Relaxed structures from a DFT study of these cases:
- C on O's site with added H near the interface of amorphous HfO2 on amorphous In3GaZn2O8
- C on O's site near the interface of amorphous HfO2 on amorphous In3GaZn2O8

They can include metastable forms and reference structures, such as a clean host or a free molecule. Learned potentials proposed many of the starting structures, and made any amorphous part.

A periodic cell (CGa10HHf40In30O159Zn20, charge +7), relaxed in r2SCAN:
261
Lattice="11 0 0 0 11 0 0 0 26.6804" pbc="T T T"
O 4.405 5.739 0.334
In 1.752 9.263 0.257
O 5.11 0.001 0.503
Ga 0.877 4.074 0.748
O 3.489 8.267 0.751
In 9.666 1.823 0.911
O 10.574 5.398 0.913
Zn 5.06 1.869 1.001
O 0.451 7.795 1.167
O 7 5.311 1.407
Zn 6.947 7.419 1.396
O 7.517 9.619 1.449
O 8.897 7.317 1.579
In 9.666 9.391 1.788
O 0.613 2.619 1.941
O 0.754 10.229 1.929
In 1.94 0.966 1.969
O 1.969 5.036 2.035
In 4.832 9.519 1.951
Zn 7.255 0.412 2.129
In 3.674 6.515 2.084
Zn 5.878 4.095 2.34
In 8.892 5.258 2.27
O 3.577 2.219 2.372
Ga 0.767 6.453 2.43
O 9.294 0.426 2.462
O 6.333 2.232 2.503
O 9.131 3.201 2.675
O 5.418 7.623 2.751
O 3.178 10.495 3.03
Zn 3.016 3.82 3.286
O 2.169 7.293 3.397
O 5.852 10.675 3.448
O 4.603 5.017 3.476
Zn 4.467 1.01 3.705
O 10.553 5.831 3.673
In 1.583 9.249 3.67
Zn 7.77 2.369 3.815
In 10.957 3.457 3.89
O 10.283 9.085 3.901
O 7.926 5.641 4.2
O 0.754 1.39 4.359
In 10.021 0.18 4.474
In 5.879 6.513 4.496
In 9.278 7.362 4.639
O 8.006 0.629 4.831
O 1.89 3.872 4.941
O 7.286 8.004 5.102
In 6.658 9.908 5.205
O 4.004 1.826 5.414
O 7.008 3.035 5.497
O 9.714 3.627 5.55
O 1.76 9.229 5.741
Ga 7.996 4.603 5.774
In 1.894 1.894 6.028
O 4.061 7.003 6.027
O 6.204 5.336 6.242
In 2.627 5.411 6.203
O 4.699 9.915 6.231
Zn 5.228 3.433 6.298
O 10.308 0.043 6.534
Ga 3.341 8.665 6.452
O 9.885 7.835 6.58
In 7.681 1.415 6.75
Ga 4.475 0.653 6.821
Zn 0.138 9.293 6.818
O 7.254 10.428 7.183
O 0.905 5.569 7.345
O 3.819 4.199 7.394
O 8.692 5.237 7.439
In 10.452 4.024 7.484
Zn 5.642 6.62 7.494
O 2.81 0.717 7.604
O 5.718 1.781 7.599
Ga 8.864 7.032 7.827
O 0.797 2.422 7.851
O 8.96 2.396 8.019
O 2.839 8.395 8.246
In 10.373 0.785 8.444
O 7.208 7.529 8.47
O 0.504 9.942 8.759
Zn 1.038 6.52 8.929
In 6.859 9.579 8.974
In 2.658 10.277 9.12
Zn 2.081 2.245 9.303
O 4.902 6.631 9.293
O 10.023 7.138 9.345
In 4.387 4.485 9.416
In 7.896 3.365 9.545
Zn 5.411 1.328 9.566
O 4.843 10.434 9.563
O 8.912 9.851 9.688
O 3.944 2.519 9.884
O 9.77 4.28 9.904
O 6.453 4.694 9.987
O 2.557 5.531 9.977
Ga 10.582 8.923 10.013
O 7.219 1.503 10.147
In 3.288 7.527 10.134
O 10.138 1.279 10.475
O 1.126 7.722 10.542
O 2.167 0.555 10.61
In 6.588 6.807 10.557
Ga 9.812 5.921 10.765
O 6.443 8.917 10.99
O 1.462 2.946 11.087
In 8.443 0.251 11.193
In 10.452 3.053 11.633
O 8.452 6.781 11.643
O 3.339 9.006 11.563
Ga 4.986 9.975 11.57
Zn 0.629 0.352 11.71
In 1.983 4.775 11.841
O 10.738 9.542 11.838
In 3.428 1.887 11.916
O 10.899 5.242 12.101
O 5.199 0.767 12.176
O 3.94 4.002 12.168
O 8.395 3.795 12.319
O 5.681 6.53 12.591
In 1.479 8.308 12.622
O 10.679 1.443 13.027
In 9.103 8.566 13.002
O 8.137 10.447 13.049
C 7.541 3.26 13.125
Ga 4.369 5.411 13.195
Zn 7.618 5.815 13.208
O 2.587 6.404 13.221
O 7.492 2.01 13.27
O 2.386 0.851 13.482
O 10.782 7.476 13.644
O 5.166 9.764 13.581
O 1.177 3.833 13.838
O 6.774 4.08 13.781
Zn 5.886 8.017 13.984
Hf 6.234 0.458 14.206
Hf 0.169 5.588 14.238
O 7.757 7.513 14.198
Zn 9.341 0.901 14.287
Zn 3.344 10.307 14.297
Hf 1.084 1.986 14.643
O 2.209 8.703 14.603
O 9.394 5.141 14.913
O 4.227 5.271 15.005
O 5.113 1.973 15.072
O 7.936 0.432 15.442
O 10.249 2.403 15.413
Hf 3.086 7.049 15.433
O 0.267 10.904 15.55
O 4.853 7.975 15.655
Hf 5.644 3.95 15.862
O 1.276 6.05 15.878
Zn 8.239 6.569 15.859
O 5.656 10.732 16.074
H 10.537 0.098 16.181
O 2.33 2.334 16.171
O 2.992 10.705 16.215
O 7.408 2.926 16.424
O 6.545 5.602 16.421
Hf 9.274 3.736 16.557
Hf 4.256 1.159 16.832
Hf 1.4 9.66 16.828
O 7.633 8.044 17.026
Hf 5.789 8.992 17.18
Hf 7.761 1.007 17.346
O 4.448 3.444 17.342
O 2.503 7.863 17.288
O 10.756 8.225 17.382
O 0.167 4.165 17.544
O 8.852 5.438 17.573
O 9.503 10.817 17.69
Hf 2.102 3.318 17.885
Hf 0.786 6.488 17.892
O 5.898 1.313 18.224
O 9.219 2.313 18.187
Hf 7.015 6.148 18.372
Hf 9.015 8.864 18.363
O 5.34 7.448 18.458
O 4.483 9.947 18.499
O 7.22 10.121 18.466
O 1.292 10.654 18.512
O 3.335 1.814 18.648
O 2.241 5.176 18.746
O 0.897 2.173 19.088
O 6.118 4.698 19.21
Hf 10.503 0.594 19.314
Hf 5.244 2.97 19.472
Hf 10.269 3.721 19.511
O 8.349 7.288 19.524
Hf 3.697 8.196 19.497
O 10.745 5.849 19.554
O 1.543 7.683 19.688
O 10.057 9.533 19.976
Hf 5.938 10.743 20.058
Hf 2.532 0.682 20.157
O 6.853 2.346 20.457
O 8.672 4.529 20.455
O 4.532 1.056 20.722
O 9.856 2.002 20.703
Hf 1.619 5.778 20.747
O 3.677 6.579 20.704
O 2.72 9.71 20.759
O 5.095 9.067 20.902
O 0.647 0.198 21.035
O 4.327 3.711 21.131
O 0.554 3.987 21.085
Hf 9.315 6.333 21.139
Hf 0.71 9.069 21.236
O 7.387 10.62 21.359
O 2.32 1.938 21.748
Hf 7.603 3.44 21.918
O 0.155 6.978 21.855
O 8.1 7.596 22.116
Hf 0.329 2.106 22.181
O 6.496 5.168 22.332
Hf 4.487 5.493 22.28
O 2.323 5.626 22.598
Hf 3.926 9.139 22.646
Hf 4.2 2.163 22.678
Hf 8.238 9.514 22.688
O 1.988 8.56 22.832
O 10.262 9.396 22.791
O 8.933 5.268 22.959
O 4.231 0.043 23.11
O 6.277 2.363 23.181
O 8.996 2.577 23.235
O 4.844 7.373 23.274
O 4.109 4.043 23.641
O 0.649 0.662 23.741
O 0.52 3.251 23.841
Hf 7.333 6.549 23.791
Hf 1.411 6.868 23.884
O 7.311 8.608 24.274
O 8.658 10.899 24.262
Hf 9.781 4.202 24.541
Hf 7.57 1.693 24.648
O 3.272 1.843 24.576
Hf 10.548 10.229 24.711
O 6.176 0.188 24.902
O 10.988 5.892 24.905
O 3.775 9.19 24.855
O 5.812 5.796 24.972
O 2.855 6.295 25.093
Hf 4.175 0.114 25.26
Hf 1.237 1.882 25.296
O 0.634 8.48 25.258
O 8.505 6.191 25.431
O 8.096 3.489 25.453
Hf 3.89 4.312 25.613
Hf 4.552 7.376 25.587
Hf 7.332 9.876 26.06
O 10.898 0.539 26.215
O 10.652 3.114 26.197
O 9.34 9.118 26.201
O 5.355 3.171 26.341
O 2.225 3.485 26.326
Zn 6.817 4.671 26.276
Hf 10.091 7.102 26.359
O 2.436 0.31 26.521
O 7.949 0.953 26.645
O 6.058 8.313 26.569

A periodic cell (CGa10HHf40In30O159Zn20, charge +7), relaxed in r2SCAN:
261
Lattice="11 0 0 0 11 0 0 0 26.6804" pbc="T T T"
In 1.737 9.243 0.316
O 4.378 5.71 0.356
O 5.096 10.979 0.51
O 3.49 8.241 0.741
Ga 0.822 4.077 0.763
O 10.483 5.366 0.89
In 9.611 1.829 0.954
Zn 5.011 1.856 1.07
O 0.433 7.742 1.138
O 6.979 5.295 1.408
Zn 6.903 7.383 1.436
O 7.435 9.642 1.477
O 8.859 7.329 1.565
In 9.611 9.389 1.8
O 0.542 2.61 1.913
O 0.695 10.181 1.937
O 1.92 5.029 2.023
In 4.829 9.504 1.978
In 1.827 0.949 2.07
In 3.637 6.488 2.116
Zn 7.205 0.418 2.219
In 8.857 5.258 2.304
O 3.526 2.161 2.4
Zn 5.866 4.122 2.425
Ga 0.734 6.443 2.445
O 9.23 0.404 2.466
O 6.37 2.266 2.461
O 9.106 3.202 2.725
O 5.378 7.608 2.758
O 3.118 10.408 2.98
Zn 2.985 3.773 3.323
O 2.117 7.302 3.366
O 4.55 5.011 3.487
O 5.778 10.711 3.513
O 10.501 5.856 3.674
In 1.54 9.225 3.738
Zn 4.274 0.903 3.782
Zn 7.711 2.424 3.862
In 10.923 3.435 3.932
O 10.259 9.084 3.906
O 0.696 1.298 4.217
O 7.883 5.662 4.202
In 9.962 0.144 4.488
In 5.746 6.596 4.607
In 9.22 7.379 4.636
O 8.004 0.696 4.861
O 1.793 3.815 4.868
O 7.259 8.076 4.992
In 6.636 9.958 5.256
O 3.584 1.491 5.44
O 6.946 3.108 5.546
O 9.685 3.606 5.615
Ga 8.009 4.651 5.78
O 3.851 6.933 5.772
O 1.841 9.292 5.81
In 1.558 1.458 6.138
In 2.549 5.306 6.124
O 6.243 5.465 6.26
O 4.768 9.787 6.425
O 10.671 0.161 6.516
O 9.886 7.955 6.534
Ga 3.378 8.531 6.503
Zn 5.377 3.583 6.688
Ga 4.291 0.545 6.844
In 7.628 1.516 6.773
Zn 0.232 9.283 6.908
O 7.475 10.458 7.138
O 0.894 5.546 7.349
O 3.703 4.159 7.387
O 8.72 5.296 7.449
O 5.62 1.62 7.507
In 10.475 3.985 7.575
O 2.716 0.575 7.796
Ga 9.05 7.068 7.845
O 0.739 2.33 7.957
Zn 6.242 6.12 7.995
O 8.935 2.344 8.104
O 2.883 8.242 8.325
In 10.237 0.664 8.547
O 7.415 7.606 8.608
O 6.238 4.191 8.675
Zn 1.178 6.589 8.897
In 6.83 9.659 8.857
O 0.444 9.824 8.886
Zn 2.103 2.122 9.31
O 10.246 7.05 9.269
In 2.574 10.121 9.267
In 4.284 4.452 9.39
Zn 5.466 1.418 9.48
In 7.93 3.562 9.599
O 8.93 10.026 9.585
O 4.877 10.475 9.582
O 5.189 6.517 9.679
O 3.941 2.492 9.932
O 9.941 4.249 9.89
O 2.592 5.559 10.004
In 3.466 7.473 10.238
Ga 10.453 8.807 10.201
O 7.158 1.756 10.336
O 10.087 1.27 10.598
O 2.229 0.512 10.721
In 6.894 7.229 10.744
O 1.277 7.755 10.665
Ga 9.723 5.956 10.8
O 7.871 5.392 11.046
O 6.624 9.273 11.047
In 8.285 0.261 11.165
O 1.525 2.957 11.166
O 9.07 7.699 11.35
In 10.493 3.071 11.632
O 3.501 9.012 11.635
Ga 5.023 10.119 11.557
Zn 0.604 0.393 11.683
In 3.467 1.944 11.941
In 1.964 4.84 11.865
O 10.893 9.615 11.967
O 3.952 4.082 12.207
O 10.884 5.333 12.193
O 5.243 0.833 12.296
O 5.691 6.645 12.633
In 1.569 8.363 12.665
O 8.81 3.807 12.942
Zn 7.565 5.748 12.975
O 10.81 1.487 13.108
O 8.206 10.514 13.092
Ga 4.424 5.462 13.239
In 9.301 8.696 13.161
O 7.595 2.02 13.396
C 7.757 3.267 13.402
O 2.662 6.416 13.373
O 2.555 0.96 13.616
O 5.274 9.82 13.681
O 1.235 3.896 13.925
O 6.853 4.086 13.886
O 10.931 7.561 13.876
O 7.844 7.391 14.033
Zn 5.966 8.061 13.991
Hf 6.32 0.487 14.247
Zn 9.403 0.832 14.228
Hf 0.238 5.651 14.346
Zn 3.445 10.362 14.323
Hf 1.168 2.028 14.623
O 2.322 8.758 14.675
O 5.166 2.044 15.135
O 4.517 5.367 15.084
O 9.609 5.334 15.418
O 8.049 0.302 15.468
O 10.258 2.394 15.461
Hf 3.169 7.074 15.464
O 0.315 10.926 15.571
O 4.95 8.003 15.693
Zn 8.202 6.67 15.771
Hf 5.785 3.908 15.891
O 1.444 6.005 15.983
H 10.573 0.117 16.183
O 2.359 2.405 16.233
O 5.766 10.848 16.189
O 3.07 10.763 16.27
O 7.467 2.742 16.353
Hf 9.305 3.602 16.547
O 7.166 5.267 16.778
Hf 1.478 9.709 16.815
Hf 4.293 1.257 16.89
O 7.589 8.001 17.028
Hf 5.762 9.074 17.217
Hf 7.738 0.906 17.346
O 2.551 7.918 17.34
O 4.616 3.464 17.388
O 10.751 8.191 17.372
O 0.003 4.193 17.635
O 9.494 10.772 17.724
Hf 2.008 3.317 17.938
Hf 0.876 6.559 17.947
O 9.184 2.277 18.221
O 5.897 1.304 18.315
Hf 9.034 8.831 18.351
Hf 6.806 6.243 18.531
O 5.25 7.465 18.451
O 4.467 9.966 18.543
O 7.209 10.056 18.51
O 1.284 10.66 18.52
O 3.317 1.906 18.698
O 2.224 5.142 18.792
O 0.85 2.145 19.107
Hf 10.474 0.55 19.356
O 5.982 4.811 19.419
O 8.362 7.159 19.432
Hf 5.212 2.992 19.543
O 10.715 5.854 19.534
Hf 10.25 3.664 19.601
Hf 3.636 8.24 19.558
O 1.529 7.683 19.71
O 10.029 9.464 19.987
Hf 5.924 10.771 20.103
Hf 2.506 0.7 20.189
O 8.623 4.517 20.398
O 6.829 2.387 20.491
O 9.833 1.96 20.744
O 3.646 6.597 20.727
O 4.502 1.069 20.75
Hf 1.594 5.764 20.796
O 2.694 9.725 20.788
O 5.083 9.082 20.931
O 0.614 0.164 21.053
O 0.518 3.987 21.134
O 4.245 3.702 21.178
Hf 9.313 6.299 21.168
Hf 0.687 9.062 21.3
O 7.401 10.64 21.362
O 2.269 1.918 21.779
O 0.14 6.961 21.866
Hf 7.581 3.456 21.973
O 8.083 7.584 22.066
Hf 0.279 2.07 22.268
Hf 4.455 5.49 22.316
O 6.463 5.165 22.36
O 2.299 5.624 22.628
Hf 4.162 2.165 22.727
Hf 3.921 9.133 22.7
Hf 8.228 9.503 22.691
O 1.983 8.541 22.846
O 10.251 9.372 22.813
O 8.913 5.223 22.916
O 4.194 0.046 23.131
O 6.25 2.363 23.182
O 8.995 2.562 23.249
O 4.846 7.36 23.283
O 4.088 4.043 23.676
O 0.615 0.644 23.775
Hf 7.287 6.554 23.805
O 0.505 3.244 23.871
Hf 1.394 6.866 23.942
O 8.638 10.89 24.245
O 7.287 8.604 24.25
O 3.234 1.84 24.601
Hf 9.749 4.2 24.58
Hf 7.546 1.671 24.664
Hf 10.507 10.214 24.767
O 6.144 0.178 24.9
O 10.971 5.875 24.92
O 3.782 9.177 24.866
O 5.798 5.788 24.997
O 2.838 6.283 25.111
Hf 4.139 0.111 25.3
O 0.609 8.476 25.273
Hf 1.202 1.858 25.354
O 8.031 3.498 25.423
O 8.501 6.171 25.376
Hf 4.534 7.357 25.638
Hf 3.849 4.285 25.653
Hf 7.283 9.883 26.091
O 10.852 0.52 26.247
O 10.586 3.087 26.191
O 9.287 9.114 26.211
O 5.299 3.115 26.343
O 2.165 3.482 26.334
Zn 6.747 4.617 26.309
Hf 10.05 7.093 26.379
O 2.395 0.29 26.528
O 7.937 0.949 26.619
O 6.075 8.271 26.56

A periodic cell (CGa10HHf40In30O159Zn20, charge +7), relaxed in HSE06:
261
Lattice="11 0 0 0 11 0 0 0 26.6804" pbc="T T T"
O 4.324 5.761 0.347
In 1.693 9.267 0.318
O 5.065 10.965 0.551
Ga 0.803 4.08 0.752
O 3.448 8.275 0.774
In 9.608 1.801 0.94
O 10.522 5.414 0.934
Zn 4.99 1.832 1.067
O 0.365 7.812 1.17
O 6.958 5.267 1.425
Zn 6.867 7.361 1.386
O 8.822 7.313 1.488
O 7.467 9.62 1.466
In 9.601 9.361 1.839
O 0.547 2.625 1.92
O 1.908 5.038 2.045
In 4.803 9.503 2.017
O 0.708 10.206 2.006
In 1.845 0.962 2.096
In 3.621 6.507 2.11
Zn 7.186 0.349 2.238
In 8.843 5.315 2.307
O 3.526 2.164 2.444
Zn 5.855 4.053 2.384
Ga 0.696 6.46 2.422
O 9.223 0.432 2.518
O 6.312 2.175 2.551
O 9.097 3.247 2.718
O 5.38 7.603 2.783
O 3.152 10.443 3.049
Zn 2.952 3.799 3.291
O 2.098 7.301 3.363
O 4.558 4.992 3.501
O 5.839 10.6 3.623
O 10.496 5.882 3.7
In 1.564 9.226 3.738
Zn 4.384 0.916 3.795
Zn 7.789 2.3 3.833
In 10.914 3.477 3.892
O 10.19 9.068 3.925
O 0.766 1.359 4.202
O 7.858 5.822 4.161
In 10.046 0.161 4.515
In 5.739 6.526 4.578
O 1.805 3.857 4.928
In 9.312 7.329 4.897
O 8.078 0.606 4.997
In 6.66 9.949 5.441
O 3.844 1.721 5.473
O 7.028 3.064 5.456
O 9.717 3.71 5.588
O 7.081 7.962 5.55
Ga 8.014 4.68 5.674
O 3.909 7.038 5.833
O 1.878 9.366 5.791
In 1.712 1.8 6.042
In 2.62 5.407 6.131
Zn 5.237 3.411 6.204
O 6.292 5.332 6.298
O 10.804 0.516 6.532
O 4.731 9.934 6.496
O 9.944 8.439 6.56
Ga 3.382 8.646 6.552
In 7.682 1.544 6.848
O 9.046 5.904 6.817
Ga 4.371 0.695 6.946
Zn 0.351 9.666 6.935
O 3.803 4.138 7.261
Zn 6.565 6.983 7.28
O 1.066 5.826 7.402
O 7.386 10.544 7.376
In 10.507 4.382 7.468
O 5.695 1.817 7.58
O 2.748 0.814 7.801
O 0.912 2.774 7.843
Ga 9.343 7.389 7.887
O 8.999 2.592 7.99
O 2.828 8.46 8.413
In 10.582 1.254 8.522
O 7.751 7.794 8.687
O 5.415 6.73 8.815
O 0.444 10.295 8.92
In 4.779 4.66 9.019
Zn 1.574 6.812 8.954
Zn 2.361 2.58 9.143
In 6.994 9.789 9.206
O 10.528 7.572 9.294
In 2.651 10.389 9.365
O 9.828 4.816 9.503
Zn 5.529 1.531 9.608
O 4.834 10.659 9.712
In 8.287 3.325 9.836
O 6.726 4.669 9.836
O 4.136 2.805 9.903
O 3.252 5.845 9.93
In 4.136 7.743 10.02
Ga 10.432 9.253 10.055
O 7.306 1.477 10.265
O 8.813 10.04 10.26
In 6.946 6.69 10.425
O 9.963 1.951 10.466
O 2.079 0.797 10.721
Ga 10.338 6.091 10.727
O 6.043 8.695 10.778
O 1.685 3.33 10.96
O 1.106 6.725 10.99
O 3.189 9.066 11.34
O 8.789 6.95 11.466
In 8.684 0.65 11.613
Ga 4.895 10.056 11.61
In 2.378 5.106 11.657
O 0.016 9.371 11.843
In 3.421 2.01 11.889
In 10.975 2.982 12
Zn 0.961 0.106 12.146
O 7.992 3.79 12.18
O 10.508 5.004 12.318
O 5.613 6.491 12.309
O 5.079 0.798 12.362
O 3.893 3.931 12.486
In 1.482 8.02 12.648
O 10.472 1.153 13.002
Zn 8.57 5.609 12.995
In 9.182 8.493 12.998
C 7.308 3.187 13.06
Ga 5.054 5.04 13.217
O 8.228 10.337 13.215
O 7.44 1.951 13.263
O 2.345 0.749 13.47
O 2.199 6.121 13.539
O 5.28 9.622 13.457
O 6.535 3.908 13.812
O 10.724 7.291 13.78
Zn 5.953 7.801 13.813
O 0.892 3.421 13.956
H 9.433 3.464 14.04
O 7.842 7.173 14.041
Hf 6.176 0.377 14.232
Hf 0.318 5.391 14.403
O 2.42 8.553 14.422
Zn 3.417 10.192 14.398
O 9.296 4.302 14.492
Zn 9.435 0.302 14.737
Hf 1.073 1.553 14.9
O 4.612 5.289 15.001
O 5.167 1.975 15.215
O 0.168 10.638 15.341
Hf 3.143 6.894 15.377
O 7.702 0.227 15.624
O 4.931 7.859 15.574
O 10.201 2.106 15.662
Zn 8.375 6.71 15.836
O 5.182 10.593 15.871
Hf 5.779 3.854 15.977
O 1.628 5.607 16.014
O 2.632 10.901 16.141
O 2.315 2.411 16.21
O 10.068 5.775 16.229
O 7.49 2.776 16.419
Hf 9.356 3.622 16.531
O 7.191 5.271 16.73
Hf 4.109 1.181 16.828
Hf 1.149 9.65 16.815
O 7.508 7.993 17.034
O 2.273 7.86 17.103
Hf 5.661 9.008 17.096
O 4.475 3.47 17.384
O 10.599 8.229 17.414
Hf 7.729 1.01 17.465
O 0.06 4.032 17.676
Hf 0.605 6.38 17.687
O 9.385 10.78 17.815
Hf 2.034 3.353 17.93
O 5.811 1.257 18.19
O 9.171 2.316 18.282
O 5.118 7.433 18.33
Hf 6.73 6.248 18.448
Hf 8.903 8.855 18.402
O 4.338 9.925 18.43
O 7.064 10.049 18.439
O 1.16 10.643 18.528
O 3.28 1.856 18.668
O 2.11 5.186 18.761
O 0.881 2.136 19.181
O 5.96 4.753 19.298
Hf 10.441 0.553 19.372
O 8.247 7.142 19.438
Hf 5.173 2.941 19.503
O 10.631 5.82 19.474
Hf 3.529 8.226 19.502
Hf 10.254 3.64 19.624
O 1.466 7.734 19.718
O 9.931 9.473 20.038
Hf 5.823 10.684 20.046
Hf 2.442 0.704 20.17
O 6.807 2.359 20.43
O 8.604 4.485 20.424
O 4.466 1.04 20.711
Hf 1.527 5.826 20.701
O 3.601 6.574 20.66
O 9.817 1.958 20.784
O 2.651 9.732 20.776
O 4.99 9.022 20.859
O 0.579 0.162 21.072
Hf 9.249 6.285 21.131
O 4.259 3.671 21.155
O 0.492 4.01 21.157
Hf 0.64 9.053 21.258
O 7.29 10.556 21.317
O 2.262 1.909 21.785
O 0.066 6.965 21.828
Hf 7.534 3.443 21.936
O 8.038 7.573 22.068
Hf 0.285 2.087 22.254
O 6.413 5.156 22.342
Hf 4.39 5.478 22.265
O 2.259 5.647 22.561
Hf 4.144 2.143 22.713
Hf 3.864 9.121 22.665
Hf 8.191 9.492 22.668
O 1.934 8.534 22.829
O 10.208 9.362 22.828
O 8.853 5.231 22.922
O 4.179 0.024 23.131
O 6.224 2.339 23.173
O 4.794 7.354 23.25
O 8.933 2.58 23.251
O 4.049 4.034 23.654
O 0.594 0.654 23.785
Hf 7.252 6.54 23.778
O 0.456 3.234 23.89
Hf 1.359 6.848 23.893
O 7.267 8.598 24.244
O 8.601 10.884 24.234
O 3.224 1.82 24.612
Hf 9.703 4.203 24.562
Hf 7.529 1.67 24.65
Hf 10.486 10.21 24.74
O 3.732 9.169 24.849
O 6.115 0.189 24.938
O 10.937 5.88 24.908
O 5.757 5.801 24.999
O 2.813 6.28 25.074
Hf 4.115 0.089 25.297
O 0.591 8.477 25.28
Hf 1.178 1.865 25.352
O 8.004 3.482 25.436
O 8.471 6.162 25.376
Hf 3.823 4.317 25.63
Hf 4.494 7.373 25.62
Hf 7.285 9.877 26.076
O 10.843 0.52 26.248
O 10.557 3.105 26.216
O 9.28 9.122 26.196
O 2.144 3.503 26.32
Zn 6.74 4.642 26.296
O 5.245 3.191 26.445
Hf 10.023 7.109 26.355
O 2.381 0.288 26.555
O 7.934 0.939 26.619
O 6.03 8.298 26.558
